DFT results

AlH(acac) adsorbed on Al/Ru-terminated RuAl(110) (acac: acetylacetonate) was studied in rev-vdW-DF2, where its Al-H bond length within the adsorbate equals 1.90 Å.